{"compound": "the aqueous equilibrium [Au(H2O)4]³⁺ ⇌ [Au(OH)(H2O)3]²⁺ + H⁺", "method": "DLPNO-CCSD(T)/CBS//B3LYP-D4 plus ωB97M-V/SMD solvation with no outer waters and a literature proton hydration energy", "remark": "the same calculation in ωB97M-V/SMD missed its lab check; the method's mean absolute error on like measurements is 4.4 log units", "acid dissociation exponent at 25 °C": -20.4}
{"compound": "the aqueous equilibrium [FeF(H2O)5]⁺ ⇌ [FeF(OH)(H2O)4] + H⁺", "method": "PBE0-D3(BJ)/SMD//B3LYP-D4 with no outer waters and a literature proton hydration energy", "remark": "the same calculation in ωB97M-V/SMD missed its lab check; the method's mean absolute error on like measurements is 4.1 log units", "acid dissociation exponent at 25 °C": 12.2}
{"compound": "protolytic equilibrium [MoO2F2(H2O)2] ⇌ H⁺ + [MoO2F2(OH)]⁻ + H2O in aqueous medium", "method": "DLPNO-CCSD(T)/CBS//B3LYP-D4 plus ωB97M-V/SMD solvation with no outer waters and a literature proton hydration energy", "remark": "the same calculation in ωB97M-V/SMD missed its lab check; the method's mean absolute error on like measurements is 4.4 log units", "acid dissociation exponent at 25 °C": 3.9}
{"compound": "aqueous H⁺ dissociation ([WO2(OH)2(H2O)2] = [WO3(OH)]⁻ + 2 H2O + H⁺)", "method": "LC-ωPBE-D3(BJ)/SMD//B3LYP-D4 with no outer waters and a literature proton hydration energy", "remark": "the same calculation in ωB97M-V/SMD missed its lab check; the method's mean absolute error on like measurements is 4.1 log units", "acid dissociation exponent at 25 °C": 1.3}
{"compound": "aqueous equilibrium [Zr(H2O)8]⁴⁺ ⇌ [Zr(OH)(H2O)6]³⁺ + H2O + H⁺", "method": "ωB97M-V/SMD//B3LYP-D4 with no outer waters and a literature proton hydration energy", "remark": "this method missed its lab check; the method's mean absolute error on like measurements is 4.1 log units", "acid dissociation exponent at 25 °C": -7.3, "standard reaction Gibbs energy at 25 °C [kJ mol⁻¹]": -41.6}
{"compound": "aqueous H⁺ dissociation ([Fe(OH)2(H2O)4] = [Fe(OH)3(H2O)]⁻ + 2 H2O + H⁺)", "method": "r2SCAN-D4/SMD//B3LYP-D4 with 12 explicit outer waters", "remark": "the same calculation in ωB97M-V/SMD missed its lab check; the method's mean absolute error on like measurements is 2.6 log units", "acid dissociation exponent at 25 °C": 11.0}
{"compound": "aqueous acid–base equilibrium [Ni(C2H6O7P2)(H2O)4] ⇌ H⁺ + [Ni(C2H5O7P2)(H2O)4]⁻", "system": "ligand, in any protonation state: 1-hydroxyethane-1,1-diphosphonate", "method": "ωB97M-V/SMD//B3LYP-D4 with 12 explicit outer waters", "remark": "this method missed its lab check; the method's mean absolute error on like measurements is 1.6 log units", "acid dissociation exponent at 25 °C": 4.9, "standard reaction Gibbs energy at 25 °C [kJ mol⁻¹]": 27.9}
{"compound": "acid dissociation [NbOF4(H2O)]⁻ ⇌ [NbOF4(OH)]²⁻ + H⁺ in aqueous solution", "method": "ωB97M-V/SMD//B3LYP-D4 with no outer waters and a literature proton hydration energy", "remark": "this method missed its lab check; the method's mean absolute error on like measurements is 4.1 log units", "acid dissociation exponent at 25 °C": 9.0, "standard reaction Gibbs energy at 25 °C [kJ mol⁻¹]": 51.3}